Computed values

When the La(Ge) defect in zinc-blende Ge0.5Si0.5 (F-43m) (1×10²⁰ cm⁻³ of off-center lanthanum in the -1 charge state, interstitial-like with an adjacent vacancy, ordered host model, no scattering by free electrons or holes) is calculated with HSE06 (partly with r²SCAN force constants) + T-matrix and Boltzmann transport (remark: the same calculation in r2SCAN missed its lab check on dopants that give free carriers; from a small supercell, whose images affect the defect strongly; the real, disordered material conducts heat much less well; rough, as an atom is too loosely held to be harmonic), the average inverse relaxation time for phonon-defect scattering at 0.5 THz (force-constant change ΔK only) is 0.19 ns⁻¹, the average inverse relaxation time for phonon-defect scattering at 1 THz (force-constant change ΔK only) is 12 ns⁻¹, the average inverse relaxation time for phonon-defect scattering at 1.5 THz (force-constant change ΔK only) is 76 ns⁻¹, the average inverse relaxation time for phonon-defect scattering at 2 THz (force-constant change ΔK only) is 150 ns⁻¹, the average inverse relaxation time for phonon-defect scattering at 3 THz (force-constant change ΔK only) is 160 ns⁻¹ and the average inverse relaxation time for phonon-defect scattering at 4 THz (force-constant change ΔK only) is 140 ns⁻¹.